{"compound": "La1 Se3 Tl1 Zn1", "space_group": "Cmcm, No. 63", "method": "r2SCAN+rVV10", "⟨V_Bader⟩(Tl) [Å3]": 31.1, "⟨V_Bader⟩(La) [Å3]": 21.6, "⟨V_Bader⟩(Zn) [Å3]": 14.5, "⟨V_Bader⟩(Se) [Å3]": 35.0}
{"compound": "Co1 Cu1 Zr6", "space_group": "I4/mmm, No. 139", "method": "r2SCAN", "⟨V_Bader⟩(Zr) [Å3]": 20.1, "⟨V_Bader⟩(Co) [Å3]": 20.1, "⟨V_Bader⟩(Cu) [Å3]": 19.1}